First-principles data

compound; space group; theory; calculated direct bandgap E_g,dir (G0W0 with SOC) [eV]; calculated E_g,dir − E_g (G0W0+SOC) [eV]
α-As2Te3; C2/m; G0W0 from r2SCAN (with r2SCAN's spin-orbit coupling added); 0.69; 0.08
silicon monoselenide (SiSe); Cmc2_1; G0W0 from r2SCAN (with r2SCAN's spin-orbit coupling added); 1.45; 0.09
ZnTiNb2O8; P2; G0W0 from r2SCAN (with r2SCAN's spin-orbit coupling added); 4.39; 0.06
NaBaBS3; P2_1/c; G0W0 from r2SCAN (with r2SCAN's spin-orbit coupling added); 4.54; 0.18
Ca3AsN; Pm-3m; G0W0 from r2SCAN (with r2SCAN's spin-orbit coupling added); 1.91; 0.00
HgCd2SeS2; Cmc2_1; G0W0 from r2SCAN (with r2SCAN's spin-orbit coupling added); 1.47; 0.00
Ag2HgSnSe2S2; C2; G0W0 from r2SCAN (with r2SCAN's spin-orbit coupling added); 0.64; 0.00
KC6O3NH4; P21/c; G0W0 from r2SCAN; 4.20; 0.19
AgZnGaTe3; Cm; G0W0 from r2SCAN (with r2SCAN's spin-orbit coupling added); 0.98; 0.00
LiGaAs2O7; C2; G0W0 from r2SCAN (with r2SCAN's spin-orbit coupling added); 6.24; 0.08
Ba6Y2In4O15; P2/c; G0W0 from r2SCAN (with r2SCAN's spin-orbit coupling added); 3.96; 0.00
WSeS; P-6m2; G0W0 from r2SCAN (with r2SCAN's spin-orbit coupling added); 1.11; 0.00
Lu2MgTe4; Fd-3m; G0W0 from r2SCAN (with r2SCAN's spin-orbit coupling added); 1.70; 0.00